{"formula": "Al1 Au3 Ga2", "case": "thin (001)-oriented layer, film thickness ca. 10 Å, Miller indices {001} in the underlying tetragonal lattice, Pt substitution at the outermost Au positions", "xc": "r²SCAN", "calculated band gap [eV]": 0.00}
{"formula": "C2 Hf4 N3 Ti1(001) surface", "sg": "No. 71", "case": "slab thickness = 7.9 Å", "xc": "LDA", "calculated band gap [eV]": 0.00}
{"formula": "Ag1 Al1 La4 Zn2", "sg": "No. 12", "xc": "r²SCAN", "calculated band gap [eV]": 0.00}
{"formula": "ordered InGaSn0.5Ge0.5Te3", "sg": "No. 38", "xc": "LDA", "calculated band gap [eV]": 0.00}
{"formula": "Mo4 Pt1 Ta5(101) surface", "sg": "No. 123", "case": "slab thickness = 12.6 Å", "xc": "HSE06", "calculated band gap [eV]": 0.00}
{"formula": "Y3Sb2Te", "sg": "P-3m1", "xc": "r²SCAN+D3(BJ)-ATM", "calculated band gap [eV]": 0.00}
{"formula": "Ca3 Cu1 N2 O1", "sg": "No. 123", "xc": "HSE06", "calculated band gap [eV]": 0.00}
{"formula": "Ag1 Ca1 Cu1 Si2(100) surface", "sg": "No. 119", "case": "slab thickness = 6.2 Å", "xc": "HSE06", "calculated band gap [eV]": 0.00}
{"formula": "Ag2 Li7 Mg5 Ni4", "sg": "No. 8", "xc": "HSE06", "calculated band gap [eV]": 0.00}
{"formula": "Cu1 Ni1 Si1 Sr1(11-20) surface", "sg": "No. 187", "case": "slab thickness = 10.1 Å", "xc": "HSE06", "calculated band gap [eV]": 0.00}
{"formula": "Cu1 La1 Ni1 Si2", "sg": "No. 129", "xc": "HSE06", "calculated band gap [eV]": 0.00}
{"formula": "Ag1 Bi1 In1(001) surface", "sg": "No. 71", "case": "slab thickness = 17.6 Å", "xc": "r²SCAN+SOC", "calculated band gap [eV]": 0.00}